DFT results

With RPBE//rev-vdW-DF2, we obtain for the Al(CH3)3Br* + TaBr4* → Al(CH3)2Br* + Ta(CH3)Br4* step on the (110) surface of Al3Ta with Al termination (remark: this method puts whole depositions too far uphill) a reaction energy with each species adsorbed separately of 0.56 eV. Calculations on F⁺ elimination from FeF(CO)4⁺ in vacuum to yield Fe(CO)4 with ωB97M-V//ωB97X-D3(BJ) (remark: not checked against measurements; far from the other functionals; a ground state's spin is unsure) yield an E_diss at 0 K of 13.96 eV. With r2SCAN+rVV10//rev-vdW-DF2, we obtain for the reaction Ru(CH2CHCH2)2(cod)* → Ru(CH2CHCH2)2* + cod* on Ru(0001) (cod: 1,5-cyclooctadiene) (remark: this method puts whole depositions too far uphill) a reaction energy with each species adsorbed separately of -3.02 eV. Calculations on H on Te's site in alpha-As2Te3 (C2/m) (on the 4i site with 3 As neighbours at a mean 2.80 Å) with DD-RSH-CAM yield a nearest-neighbour H–As distance, charge state +1 of 1.54 Å, an off-center distance of the H dopant, charge state +1 of 1.26 Å, a nearest-neighbour H–As distance, charge state -1 of 1.53 Å and an off-center distance of the H dopant, charge state -1 of 1.26 Å. Calculations on Zn at the coincidence interface of Cu(111) with two sheets of graphene (a single solute atom per 0.66 nm², 12:13 in-plane cell ratio, misoriented by 16.1°, graphene strained -1.5%/-1.5%) with r2SCAN+rVV10 (remark: not checked against measurements; an idealized interface, with no sites tried inside the graphene) yield a solute free-surface segregation energy, Cu fracture surface vs bulk Cu substitutional site (negative if favourable) of -0.25 eV. Calculations on ScCl3/AlCl3/H2 thermal ALD of Al3Sc (dosed in that order) on Al/Sc-terminated Al3Sc(111) (doses: 10 Pa for 2 s then 100 Pa for 10 s then 100 Pa for 10 s, with 5 s purges) with a mean-field microkinetic model on r2SCAN+rVV10//rev-vdW-DF2 (worse than guessing on published processes) (remark: this model missed its lab check; saturation is unsure, as dense layers rebuild the surface; etching; that may be false, as this functional puts deposition too far uphill) yield a net Al deposition per ALD cycle at 400 °C of -1.6 atoms/nm² and a net Sc deposition per ALD cycle at 400 °C of -0.55 atoms/nm². Calculations on the gas-phase dissociation Cr(PF3)3 → Cr(PF3)2 + PF3 with r2SCAN-D4//ωB97X-D3(BJ) (remark: not checked against measurements; a ground state's spin is unsure) yield a BDE at 0 K of 1.32 eV. With r2SCAN+rVV10 on rescaled r2SCAN geometries, we obtain for the I–vacancy complex in cubic Rh (Fm-3m, no. 225) (iodine with 12 Rh in its first coordination shell) (remark: not checked against measurements; the small cell strains the interstitial, raising its energy) a binding energy of interstitial iodine to the vacancy excluding ZPE (positive for attraction) of 8.20 eV and a zero-point-corrected vacancy binding energy E_bind of interstitial I (ZPE from r2SCAN, positive when binding is favorable) of 8.22 eV. With HSE06-D3//r2SCAN+rVV10, we obtain for TiCl4 adsorbate on a bare hexagonal La2O3(0001) slab (non-dissociative adsorption, θ = 0.83 nm⁻²) (remark: not checked against measurements) an Ead (negative values indicate attraction to the surface) of -3.36 eV. Calculations on GeCl4 adsorbed on amorphous Al2O3 with 7.2 OH per nm² (1.11 nm² cell) with HSE06-D3(BJ)//r2SCAN+rVV10 (remark: not checked against measurements; includes a surface proton's move; one patch of a glass that a learned potential made; the slab has a lower form) yield an E_ads of the molecule (negative = bound) of -1.02 eV. With r2SCAN-D4//ωB97X-D3(BJ), we obtain for an intermediate of the gas-phase ligand exchange Ga(C2H5)3 + Al(CH3)3 → Ga(C2H5)2(CH3) + Al(C2H5)(CH3)2 (singlet, with both the old and the new bonds) (remark: not checked against measurements) a ΔH_298 with respect to the isolated reactants of -69.8 kJ mol⁻¹. With transition-state theory on optB88-vdW//r2SCAN+rVV10, we obtain for the reaction Mo(MeCp)(CO)2(NO) → O* + C8H7MoNO2* (Mo(MeCp)(CO)2(NO) = dicarbonyl(methylcyclopentadienyl)(nitrosyl)molybdenum) at a full inhibitor layer of acetic acid (bound by AcOH → C2H3O2* + ½ H2; 5.6 per nm²) on bare TiN(100) slab (1.78 nm² supercell, gas pressure 10 Pa) (remark: not checked against measurements; from a constrained structure, not a true saddle; the top may be a constrained point on the way into the layer; with estimated vibrations) a log10[k(250 °C)/s⁻¹] for the adsorbed precursor state reacting of -24.8.